r2SCAN+SOC predicts that Pt8 Sn1(001) in I4/mmm (5.9 Å thick) has a calculated band gap of 0.00 eV.

r2SCAN meta-GGA gives Au1 I5 K2 in C2/m a volume of 43.1 Å³/atom.

PBEsol+D3(BJ) predicts that $\mathrm{Pb_{Si}}$ (site 2 of 2) in O2 Si1 in P$\bar{1}$ (1/12 substitution) (remark: doubtful) has a calculated widest gap near the Fermi level of 3.088 eV. Experiment gives undoped O2 Si1 (quartz, P3121) a band gap of 9.0 eV (approximate).

HSE06 hybrid DFT predicts that Cl substituting for C in Ti3CN2 in P21/m (1 in 4) has a density of states within about 0.4 eV of the Fermi level of 0.281 states/eV per atom.

OFR2 predicts that a neutral Ga vacancy (site 5 of 5) in SrAg3Ga9 in P-1 (26-atom cell) has a density of states within about 0.4 eV of the Fermi level of 0.338 states/eV per atom.

r2SCAN+rVV10 gives Bi1 P2 S2 Sb1 in P1 (remark: doubtful: the cell and its end members may not have kept one structure) an energy of mixing from SbPS and BiPS in the P1 structure of -0.222 meV/atom.

rev-vdW-DF2 gives neutral $\mathrm{V_{Te}}$ (site 4 of 9) in a sheet of Hf4 S1 Te9 Zr1 (30-atom host supercell) a calculated gap between filled and empty levels of 0.000 eV.

PET-OMat-S (machine-learned potential) gives $\mathrm{Ge_{Al}}$ in Ta$_{2}$AlC MAX phase (1/8 substitution) a substitution energy of 0.23 eV.

r2SCAN+rVV10 gives $\mathrm{Co_{Ni}}$ in Ni2 Si3 in P6$_{3}$/mmc (1/12 substitution) a substitution energy of 0.13 eV.

r2SCAN meta-GGA gives Au2 Hf1 Pd1(001) in Pmmn (10.0 Å thick) a surface energy of 1.43 J/m2.

N12 predicts that Ca1 N2 Si2 Sr1 in P2$_{1}$/m has a volume of 15.9 Å³/atom.

DFT-LDA predicts that $\mathrm{Sb_{Se}}$ (site 1 of 2) in S4 Se2 Sn3 in P3m1 (1/14 substitution) (remark: doubtful: it includes the strain energy of another functional's geometry) has a substitution energy of 1.79 eV.